Computed values

Compound; Space group; Functional; Result
Pd₆Al₂P; P-62m; DFT-r2SCAN; "imaginary part of the dielectric constant due to interband transitions at 0.5 eV 48; imaginary part of the dielectric constant due to interband transitions at 0.75 eV 41; imaginary part of the dielectric constant due to interband transitions at 1 eV 22; imaginary part of the dielectric constant due to interband transitions at 1.25 eV 16; imaginary part of the dielectric constant due to interband transitions at 1.5 eV 15; imaginary part of the dielectric constant due to interband transitions at 2 eV 27"
PtAu₂; R-3m; DFT-r2SCAN; "imaginary part of the dielectric constant due to interband transitions at 0.5 eV 77; imaginary part of the dielectric constant due to interband transitions at 0.75 eV 32; imaginary part of the dielectric constant due to interband transitions at 1 eV 21; imaginary part of the dielectric constant due to interband transitions at 1.25 eV 21; imaginary part of the dielectric constant due to interband transitions at 1.5 eV 21; imaginary part of the dielectric constant due to interband transitions at 2 eV 16"
VMn2Ga5; I4/mmm; DFT-r2SCAN; "imaginary part of the dielectric constant due to interband transitions at 3 eV 17; imaginary part of the dielectric constant due to interband transitions at 5 eV 15"
LaNi₃CuZn; P2/m; DFT-r2SCAN; "imaginary part of the dielectric constant due to interband transitions at 3 eV 11; imaginary part of the dielectric constant due to interband transitions at 5 eV 6.4"
ordered SrIn₂.₅Al₁.₅; P-4m2; DFT-r2SCAN; "imaginary part of the dielectric constant due to interband transitions at 3 eV 16; imaginary part of the dielectric constant due to interband transitions at 5 eV 3.7"
La5YCu6; Immm; DFT-r2SCAN; "imaginary part of the dielectric constant due to interband transitions at 0.5 eV 53; imaginary part of the dielectric constant due to interband transitions at 0.75 eV 33; imaginary part of the dielectric constant due to interband transitions at 1 eV 24; imaginary part of the dielectric constant due to interband transitions at 1.25 eV 17; imaginary part of the dielectric constant due to interband transitions at 1.5 eV 14; imaginary part of the dielectric constant due to interband transitions at 2 eV 13"
LaMg₄Ir; Pmma; DFT-r2SCAN; "imaginary part of the dielectric constant due to interband transitions at 3 eV 10; imaginary part of the dielectric constant due to interband transitions at 5 eV 5.0"
Zr₂Co₃Si; P6₃/mmc; DFT-r2SCAN; "imaginary part of the dielectric constant due to interband transitions at 3 eV 17; imaginary part of the dielectric constant due to interband transitions at 5 eV 8.7"
Rb₂NaMnBr₆; Fm-3m; r2SCAN+U+rVV10; "imaginary part of the dielectric constant due to interband transitions at 0.5 eV 6.2; imaginary part of the dielectric constant due to interband transitions at 0.75 eV 2.8; imaginary part of the dielectric constant due to interband transitions at 1 eV 5.3; imaginary part of the dielectric constant due to interband transitions at 1.25 eV 0.73; imaginary part of the dielectric constant due to interband transitions at 1.5 eV 0.25; imaginary part of the dielectric constant due to interband transitions at 2 eV 0.12"
Ba2CaAl2Ge2; Immm; DFT-r2SCAN; "imaginary part of the dielectric constant due to interband transitions at 3 eV 14; imaginary part of the dielectric constant due to interband transitions at 5 eV 6.1"
Ca₃Zn₄Ge₂; C2/m; DFT-r2SCAN; "imaginary part of the dielectric constant due to interband transitions at 3 eV 8.9; imaginary part of the dielectric constant due to interband transitions at 5 eV 6.0"
Pd₆PtGe₂; R-3m; DFT-r2SCAN; "imaginary part of the dielectric constant due to interband transitions at 0.5 eV 73; imaginary part of the dielectric constant due to interband transitions at 0.75 eV 62; imaginary part of the dielectric constant due to interband transitions at 1 eV 36; imaginary part of the dielectric constant due to interband transitions at 1.25 eV 33; imaginary part of the dielectric constant due to interband transitions at 1.5 eV 30; imaginary part of the dielectric constant due to interband transitions at 2 eV 21"
YScMgAl; F-43m; DFT-r2SCAN; "imaginary part of the dielectric constant due to interband transitions at 0.5 eV 1.9; imaginary part of the dielectric constant due to interband transitions at 0.75 eV 36; imaginary part of the dielectric constant due to interband transitions at 1 eV 23; imaginary part of the dielectric constant due to interband transitions at 1.25 eV 26; imaginary part of the dielectric constant due to interband transitions at 1.5 eV 28; imaginary part of the dielectric constant due to interband transitions at 2 eV 23"
ordered Y₂AgIn₀.₅Al₀.₅; R-3m; DFT-r2SCAN; "imaginary part of the dielectric constant due to interband transitions at 0.5 eV 50; imaginary part of the dielectric constant due to interband transitions at 0.75 eV 37; imaginary part of the dielectric constant due to interband transitions at 1 eV 18; imaginary part of the dielectric constant due to interband transitions at 1.25 eV 25; imaginary part of the dielectric constant due to interband transitions at 1.5 eV 22; imaginary part of the dielectric constant due to interband transitions at 2 eV 14"
Hf2RhIn; P4/mmm; DFT-r2SCAN; "imaginary part of the dielectric constant due to interband transitions at 0.5 eV 41; imaginary part of the dielectric constant due to interband transitions at 0.75 eV 33; imaginary part of the dielectric constant due to interband transitions at 1 eV 36; imaginary part of the dielectric constant due to interband transitions at 1.25 eV 30; imaginary part of the dielectric constant due to interband transitions at 1.5 eV 22; imaginary part of the dielectric constant due to interband transitions at 2 eV 20"
ZnGaSn; I4mm; DFT-r2SCAN; "imaginary part of the dielectric constant due to interband transitions at 0.5 eV 140; imaginary part of the dielectric constant due to interband transitions at 0.75 eV 119; imaginary part of the dielectric constant due to interband transitions at 1 eV 72; imaginary part of the dielectric constant due to interband transitions at 1.25 eV 59; imaginary part of the dielectric constant due to interband transitions at 1.5 eV 45; imaginary part of the dielectric constant due to interband transitions at 2 eV 17"
Zr₃CdH; Pm-3m; DFT-r2SCAN; "imaginary part of the dielectric constant due to interband transitions at 3 eV 16; imaginary part of the dielectric constant due to interband transitions at 5 eV 4.4"
CrPd₃H; Pm-3m; DFT-r2SCAN; "imaginary part of the dielectric constant due to interband transitions at 0.5 eV 117; imaginary part of the dielectric constant due to interband transitions at 0.75 eV 51; imaginary part of the dielectric constant due to interband transitions at 1 eV 20; imaginary part of the dielectric constant due to interband transitions at 1.25 eV 18; imaginary part of the dielectric constant due to interband transitions at 1.5 eV 17; imaginary part of the dielectric constant due to interband transitions at 2 eV 11"
La2Ru; Pnma; DFT-r2SCAN; "imaginary part of the dielectric constant due to interband transitions at 0.5 eV 55; imaginary part of the dielectric constant due to interband transitions at 0.75 eV 33; imaginary part of the dielectric constant due to interband transitions at 1 eV 26; imaginary part of the dielectric constant due to interband transitions at 1.25 eV 24; imaginary part of the dielectric constant due to interband transitions at 1.5 eV 24; imaginary part of the dielectric constant due to interband transitions at 2 eV 20"
LaNiZn4; P-6m2; DFT-r2SCAN; "imaginary part of the dielectric constant due to interband transitions at 3 eV 11; imaginary part of the dielectric constant due to interband transitions at 5 eV 7.0"
Au₂AgGa; P4/mmm; DFT-r2SCAN; "imaginary part of the dielectric constant due to interband transitions at 3 eV 5.6; imaginary part of the dielectric constant due to interband transitions at 5 eV 4.4"
Y₂Pd₆Si; R-3m; DFT-r2SCAN; "imaginary part of the dielectric constant due to interband transitions at 0.5 eV 62; imaginary part of the dielectric constant due to interband transitions at 0.75 eV 29; imaginary part of the dielectric constant due to interband transitions at 1 eV 21; imaginary part of the dielectric constant due to interband transitions at 1.25 eV 20; imaginary part of the dielectric constant due to interband transitions at 1.5 eV 15; imaginary part of the dielectric constant due to interband transitions at 2 eV 22"
AgAu₃Zn₈; Fmmm; DFT-r2SCAN; "imaginary part of the dielectric constant due to interband transitions at 0.5 eV 59; imaginary part of the dielectric constant due to interband transitions at 0.75 eV 36; imaginary part of the dielectric constant due to interband transitions at 1 eV 27; imaginary part of the dielectric constant due to interband transitions at 1.25 eV 22; imaginary part of the dielectric constant due to interband transitions at 1.5 eV 16; imaginary part of the dielectric constant due to interband transitions at 2 eV 13"
W3Rh3Pt2; Pmmm; DFT-r2SCAN; "imaginary part of the dielectric constant due to interband transitions at 0.5 eV 101; imaginary part of the dielectric constant due to interband transitions at 0.75 eV 93; imaginary part of the dielectric constant due to interband transitions at 1 eV 85; imaginary part of the dielectric constant due to interband transitions at 1.25 eV 59; imaginary part of the dielectric constant due to interband transitions at 1.5 eV 48; imaginary part of the dielectric constant due to interband transitions at 2 eV 40"